molybdenite (MoS2) in P6_3/mmc, substitutional Cl impurity at the S site, 2H polytype, at the measured lattice, charge +1, atom: S with 3 Mo at 2.40 Å, 3.1 Å from the defect
functional: PBEsol ΔSCF on r²SCAN geometries
remark: such values missed their lab check, which had only other elements
change in sulfur 2p binding energy from its perfect-crystal value: 0.45 eV

α-Ge, S at a substitutional site neighboring O at an interstitial site, at the measured lattice, charge +2, atom: S with 4 Ge at 2.40 to 2.57 Å and 1 O at 2.81 Å, part of the defect
functional: r²SCAN ΔSCF
remark: such values missed their lab check, which had only other elements; one k-point can split like atoms by about 0.3 eV; less sure, as charge may have moved towards the hole
S 2p XPS chemical shift vs. S on the Ge site (q = 0): 1.05 eV
core-hole screening contribution to the S 2p binding-energy shift with respect to substitutional S_Ge with charge 0: -0.12 eV